Simulation summary

* Zr3Pd2PtGa3 (P-6): DFT (r2SCAN) average Bader volume per Zr atom 13.9 Å3, average Bader volume per Pd atom 20.9 Å3, average Bader volume per Pt atom 24.2 Å3, average Bader volume per Ga atom 16.4 Å3
* C16H14OS (Pc): r2SCAN+rVV10 average Bader volume per C atom 10.5 Å3, average Bader volume per H atom 6.6 Å3, average Bader volume per O atom 14.6 Å3, average Bader volume per S atom 26.4 Å3
* La2IrAgZn (P21/m): DFT (r2SCAN) average Bader volume per La atom 24.4 Å3, average Bader volume per Ir atom 26.7 Å3, average Bader volume per Ag atom 29.9 Å3, average Bader volume per Zn atom 18.3 Å3
* DyBe13 (Fm-3c): DFT (r2SCAN) average Bader volume per Dy atom 15.7 Å3, average Bader volume per Be atom 8.9 Å3
* Bi3ReO8 (I2_13): DFT (r2SCAN) average Bader volume per Bi atom 19.9 Å3, average Bader volume per Re atom 11.0 Å3, average Bader volume per O atom 15.4 Å3
* Ba2Ru2As2N (C2/m): DFT (r2SCAN) average Bader volume per Ba atom 25.9 Å3, average Bader volume per Ru atom 18.8 Å3, average Bader volume per As atom 25.2 Å3, average Bader volume per N atom 13.2 Å3
* Sc2AgGa3 (Fmmm): DFT (r2SCAN) average Bader volume per Sc atom 12.1 Å3, average Bader volume per Ag atom 22.5 Å3, average Bader volume per Ga atom 20.6 Å3
* ordered ScHf0.5Zr0.5 (R3m): DFT (r2SCAN) average Bader volume per Sc atom 15.2 Å3, average Bader volume per Hf atom 32.3 Å3, average Bader volume per Zr atom 31.2 Å3
* ZrPdCu2 (Pmmn): DFT (r2SCAN) average Bader volume per Zr atom 13.0 Å3, average Bader volume per Pd atom 18.5 Å3, average Bader volume per Cu atom 14.0 Å3
* Ag7SeF5 (Cmcm): DFT (r2SCAN) average Bader volume per Ag atom 17.0 Å3, average Bader volume per Se atom 21.4 Å3, average Bader volume per F atom 11.6 Å3
* Zr3MnN (Cmcm): DFT (r2SCAN) average Bader volume per Zr atom 16.6 Å3, average Bader volume per Mn atom 24.1 Å3, average Bader volume per N atom 12.4 Å3
* CaScMg6 (P4/mmm): DFT (r2SCAN) average Bader volume per Ca atom 16.4 Å3, average Bader volume per Sc atom 19.4 Å3, average Bader volume per Mg atom 27.2 Å3
* Ta3W2Mo3 (Immm): DFT (r2SCAN) average Bader volume per Ta atom 15.2 Å3, average Bader volume per W atom 17.3 Å3, average Bader volume per Mo atom 17.1 Å3
* Cs2Mg3SnAs4 (Cm): r2SCAN+rVV10 average Bader volume per Cs atom 38.7 Å3, average Bader volume per Mg atom 7.2 Å3, average Bader volume per Sn atom 25.7 Å3, average Bader volume per As atom 43.2 Å3
* TiPt6Zn (P4/mmm): DFT (r2SCAN) average Bader volume per Ti atom 8.6 Å3, average Bader volume per Pt atom 16.7 Å3, average Bader volume per Zn atom 10.0 Å3
* Rb2Pd3PtO6 (R-3m): DFT (r2SCAN) average Bader volume per Rb atom 25.3 Å3, average Bader volume per Pd atom 19.5 Å3, average Bader volume per Pt atom 12.9 Å3, average Bader volume per O atom 12.5 Å3